Formula, Method, Remark, Result
amorphous Ta90Si10 oxide, r2SCAN+rVV10, a learned potential made the glass; this method failed its lab check; its conductivities tend to be low, Allen-Feldman thermal conductivity (600 K) 0.784 W/(m K)
non-crystalline Se₇₁Ge₂₃Si₆, r2SCAN+rVV10, a learned potential made the glass; this method failed its lab check; its conductivities tend to be low, Allen-Feldman thermal conductivity (100 K) 0.121 W/(m K); Allen-Feldman thermal conductivity (150 K) 0.130 W/(m K); Allen-Feldman thermal conductivity (200 K) 0.134 W/(m K); Allen-Feldman thermal conductivity (250 K) 0.136 W/(m K); Allen-Feldman thermal conductivity (400 K) 0.138 W/(m K); Allen-Feldman thermal conductivity (500 K) 0.139 W/(m K)